First-principles data

We ran HSE on the point defect La$_{\mathrm{U}}$ in C15 UIr$_2$ (1 in 8) (remark: doubtful) and found that its net spin magnetization integrated over the cell is 16.47 μ_B. We ran r²SCAN on Mg substituting for In in Cs2RbInI4 in P2/m (1 in 4) and found that its net spin magnetization integrated over the cell is 1 μ_B and its highest spin moment of any atom is 0.604 μ_B. We ran GGA-PBEsol on the neutral point defect Vac$_{\mathrm{O}}$ (4-fold site) in FeBiO$_4$ in No. 65 (24-atom cell) (remark: doubtful: a label or description may not fit the structure that was computed) and found that its net spin magnetization integrated over the cell is 11.15 μ_B. When the point defect Au$_{\mathrm{Rh}}$ in Rh$_2$Pd$_{13}$ in No. 2 (1 in 4) is calculated with OFR2 (remark: doubtful: a missing or small moment may come from starting with too little spin, or none), the net spin magnetization integrated over the cell is 0.013 μ_B and the highest spin moment of any atom is 0.006 μ_B.